Simulation summary

PbCdBr2I2 (C2/m), applied [010]–[001] shear of +2.25% / GW (G₀W₀@HSE06) / theoretical band gap 4.23 eV
Y3Ir2CuAl3 (P-62m) / TM / theoretical band gap 0.00 eV
Ta3In (P4/mmm), -2.4% biaxial strain in the (100) plane / HISS+SOC / theoretical band gap 0.00 eV
PdTl2F6 (Fm-3m), uniaxial strain ∥ [110]: -1.5% / mBJ / theoretical band gap 2.42 eV
Y2ZrP3 (I4/mmm), (001) plane strained biaxially by -1% / DFT (PBEsol) / theoretical band gap 0.00 eV
TaRu2Al (I-4m2) / hybrid DFT (HSE06) / theoretical band gap 0.00 eV
InAl2P2Sb (Cm), +2.4% uniaxial strain along [100], other dimensions held / hybrid DFT (HSE06) / theoretical band gap 1.64 eV
Lu3InS6 (R3) / hybrid DFT (HSE06) / theoretical band gap 2.82 eV
Hf2S3 (R-3m) / DFT (LDA) / theoretical band gap 0.00 eV
Be3ZnSeTe3 (Pm) / HSE03 / theoretical band gap 2.12 eV
Al5P3AsSb (R3m) / DFT (r2SCAN) / theoretical band gap 0.41 eV
Li2TiN2 (P-3m1) / DD-RSH-CAM / theoretical band gap 2.12 eV
BCl (P4_2/nmc), under an applied pressure of 1 GPa / DFT (r2SCAN) / theoretical band gap 3.33 eV
CrWN2 (Pmm2) / SCAN+rVV10 / theoretical band gap 0.00 eV
TiPt2S3Se3 (Cm), -2.25% equibiaxial strain in (001), other strain components zero / DFT (LDA) / theoretical band gap 0.27 eV
Sc3RuAg2 (P4/mmm), under uniaxial strain of +2% in the [001] direction, other dimensions fixed / WC / theoretical band gap 0.00 eV
NiCu8 (I4/mmm) / DFT (LDA) / theoretical band gap 0.00 eV
MgLaNi2P2 (P-3m1) / PBEsol+DMFT / theoretical band gap 0.00 eV
L12-ordered CoPt3, applied [110]–[001] shear of +2.4% / DFT (LDA) / theoretical band gap 0.00 eV
PtNiAl2 (I-4m2) / hybrid DFT (HSE06) / theoretical band gap 0.00 eV
HfZr3Hg2 (P4mm), on the lattice of HfZr3Pt2 / HISS / theoretical band gap 0.00 eV
Y2InAl (Amm2) / hybrid DFT (HSE06) / theoretical band gap 0.00 eV
CaYAu2Zn2 (C2/m) / DFT (r2SCAN) / theoretical band gap 0.00 eV
SrCaAl2Si2O8F2 (C2), -2.25% equibiaxial strain in (010), other strain components zero / DFT (r2SCAN) / theoretical band gap 6.40 eV